Simulation summary

Crystal	Space group	Theory	Average electron effective mass [m0]
C22H12S2	P21	PBEsol+D3(BJ)	2.10